Crystal & Space group & Case & Functional & Remark & Result \\
\hline
Sc$_3$S & Cmcm & uniaxial strain ∥ [010]: +3%, transverse dimensions constant & GGA-PBEsol & - & electronic DOS in a window of about ±0.2 eV centered on the Fermi energy 0.959 states/eV per atom; E(ε) − E(0) 5.135 meV per atom; σ (uniaxial, tension positive) 2.968 GPa \\
NdScSb & I4/mmm & - & PBEsol+SOC & - & electronic DOS in a window of about ±0.2 eV centered on the Fermi energy 2.340 states/eV per atom; highest spin magnetic moment among all atomic sites 3.304 μB; maximum on-site orbital magnetic moment (absolute value) 2.356 μB \\
AgInSn & C2/m & +1% axial strain in the [001] direction & r2SCAN+SOC & - & electronic DOS in a window of about ±0.2 eV centered on the Fermi energy 0.439 states/eV per atom \\
PdAu$_2$In & P3m1 & -2.25% axial strain in the [11$\bar{2}$0] direction & GGA-PBEsol & - & electronic DOS in a window of about ±0.2 eV centered on the Fermi energy 0.348 states/eV per atom; ⟨v$_F$⟩ 7.576 10⁵ m/s; σ (uniaxial, tension positive) -0.218 GPa \\
La2PtLi & Pmc21 & - & r2SCAN meta-GGA & - & electronic DOS in a window of about ±0.2 eV centered on the Fermi energy 0.904 states/eV per atom \\
LiMnC$_2$O$_6$ & R$\bar{3}$ & - & WC & - & electronic DOS in a window of about ±0.2 eV centered on the Fermi energy 0.533 states/eV per atom; spin polarization P close to the Fermi level 100 %; highest spin magnetic moment among all atomic sites 3.616 μB \\
Ag$_7$Al$_3$ & C2/m & shear strain of +0.75% between the [001] and [010] directions & r2SCAN meta-GGA & doubtful & electronic DOS in a window of about ±0.2 eV centered on the Fermi energy 0.229 states/eV per atom \\
Hf$_3$Nb$_2$N$_5$ & C2/m & - & r2SCAN meta-GGA & - & electronic DOS in a window of about ±0.2 eV centered on the Fermi energy 0.283 states/eV per atom \\